Formula, Space group, Case, Method, Result
InGa3Al2N6, Cm, +1% biaxial strain in the (001) plane, DFT-PBE, longest distance from In to its first shell of neighbours 2.160 Å; strain normal to the (001) plane -0.733 %
orthorhombic InGa2As3, "Imm2, orthorhombic", +4.5% uniaxial strain along [001], DFT-PBE, longest distance from In to its first shell of neighbours 2.692 Å; mean transverse strain -1.295 %
monoclinic In3SbS2Se4, "Cm, monoclinic", +0.5% uniaxial strain along [100], PBE+D3(BJ), longest distance from In to its first shell of neighbours 2.962 Å; mean transverse strain -0.135 %
orthorhombic InAlAsSb, "Pmm2, orthorhombic", +3.6% uniaxial strain along [001], DFT-PBEsol, longest distance from In to its first shell of neighbours 2.790 Å; mean transverse strain -1.156 %
In2AlAs3, Pm, +2.4% uniaxial strain along [100], DFT-r2SCAN, longest distance from In to its first shell of neighbours 2.679 Å; mean transverse strain -0.610 %
LiInSe2, Pna21, -3% biaxial strain in the (010) plane, DFT-PBEsol, longest distance from In to its first shell of neighbours 2.583 Å; strain normal to the (010) plane 3.592 %
In4Sn, C2/m, +0.75% biaxial strain in the (001) plane, DFT-PBE, longest distance from In to its first shell of neighbours 3.647 Å; strain normal to the (001) plane -0.488 %
monoclinic In2Ga2NAs3, "Pm, monoclinic", +0.5% biaxial strain in the (100) plane, DFT-PBEsol, longest distance from In to its first shell of neighbours 2.217 Å; strain normal to the (100) plane -0.274 %